## (100) silicon with a 2×1 dimer reconstruction and every dimer atom singly H-terminated, etch step (*Si)2(*SiH)SnF + HF(g) + H2O(g) → (*Si)2SnF2 + *SiH2 + H2O(g) (HF breaking the Sn-Si dimer bond, with H2O as the proton's relay; Sn in place of the reacting Si atom), lateral cell size: 1.18 nm²
RPBE//r2SCAN+rVV10 results
remark: r2SCAN+rVV10 missed its lab check on barriers
reaction barrier measured from the adsorbed initial state: 1.56 eV
transition-state energy minus the sum of the isolated reactant energies: 1.06 eV
activation energy of the reverse reaction starting from the adsorbed products: 1.16 eV

## Mo(110), with half a layer of O in threefold hollows (2×1), reaction aniline → NHPh* + H* (by N-H scission, on the surface's metal atoms), 1.12 nm² cell
r2SCAN+rVV10 results
remark: this method missed its lab check on barriers
energy barrier with respect to the adsorbed state: 1.14 eV
transition-state level, with the zero of energy at the separated reactants: -0.24 eV

## OH-terminated α-Al2O3(0001) with a bridging-OH coverage of 15.3 per nm², reaction O-H* + SiH3(NSi2H6) → O-SiH3* + disilazane (first ligand exchange), 1.37 nm² simulation cell
r2SCAN+rVV10 results
remark: this method missed its lab check on barriers
activation energy with respect to the adsorbed reactant: 0.82 eV
ΔE‡ measured from the infinitely separated reactants: 0.24 eV
reverse reaction barrier relative to the adsorbed product state: 1.48 eV
overall energy barrier including desorption (largest rise from any state to a later one): 0.85 eV

## bare Ru(0001), reaction Hhfac → C5HF6O2* + H* (by C-H scission; Hhfac = hexafluoroacetylacetone (enol)), 1.01 nm² cell
optB88-vdW//r2SCAN+rVV10 results
remark: r2SCAN+rVV10 missed its lab check on barriers
energy barrier with respect to the adsorbed state: 0.76 eV
transition-state level, with the zero of energy at the separated reactants: -1.46 eV